Simulation summary

## BiSbTe₃ in Cm, isolated sheet, 1-layer-thick film
PBE+D3(BJ) results
cleavage energy: 0.45 J/m²

## W₂MoS₃Se₃ in Cm, isolated sheet, 1-layer-thick film
MACE-MPA-0+D3(BJ) (machine-learned potential) results
cleavage energy: 0.52 J/m²